When Sc6BeTe2 in P-62m is calculated with the Boltzmann equation for a metal (r²SCAN, scaled by Ziman's formula, with PBEsol's spin-orbit correction), the electrical resistivity due to phonon scattering at 77 K in the Ziman approximation, using r2SCAN with any correction for spin-orbit interaction is 24.81 micro-ohm cm.